compound	case	theory	remark	result
amorphous In-Zn mixed oxide with a molar In-to-Zn ratio of 2:1	O atom (bonded to 2 In and 1 Zn at 1.98 to 2.16 Å), quenched structure 4, no defects	LAK on r2SCAN geometries	such values missed their lab check; a learned potential made the glass	oxygen-17 quadrupolar coupling C_Q 5.00 MHz
Co(CO)₃(NO)* → Co(CO)₂(NO)* + CO* on Si-terminated CoSi₂(111) with 5.4 CH₃ nm⁻² preadsorbed	1.12 nm² of surface per periodic cell	rev-vdW-DF2	this method missed its lab check on clean surfaces' barriers; the surface itself rearranges; any barrier to entering the layer is left out	ETS − E(gas-phase reactant) -0.26 eV